Calculated properties

Calculations on Ti [Im-3m] with PBEsol yield a density of 4.814 g/cm3, a mean nearest-neighbour (NN) spacing of 2.778 Å, a cell length a of 3.208 Å and a smallest separation between any titanium atom and another atom of 2.778 Å. Measurements on it find a density of 4.31 g/cm³ (β, cubic) and a = 3.32 Å (β, bcc, above 880 C).
With EAM (force field), we obtain for purple plague (AuAl2) [Fm-3m] (+1.6% uniaxial strain along [001], other dimensions held) (remark: without LO-TO splitting) a top zone-centre optical mode of 188 cm⁻¹.
Calculations on Hf3S4Se2 [P3m1] with PBE+D3(BJ) yield a cell volume per atom of 22.4 Å³ per atom.
With PBE, we obtain for RhPt [R-3m] (+1.6% biaxial strain in the (0001) plane, other dimensions held) a D(E) averaged from about 0.2 eV below to about 0.2 eV above E_F of 1.839 states/eV per atom, a Fermi velocity averaged over the Fermi surface of 3.947 10⁵ m/s, a strain-induced change in total energy of 13.43 meV atom⁻¹ and an average in-plane normal stress (+ tensile, − compressive) of 8.487 GPa.